When LaMg2Sb2 (P-3m1) is calculated with r2SCAN+rVV10, the states at the Fermi level is 0.40 per eV per atom. We ran HSE06 hybrid DFT on rhombohedral LiGa(CO3)2 (R-3, no. 148) and found that its calculated band gap is 5.9 eV.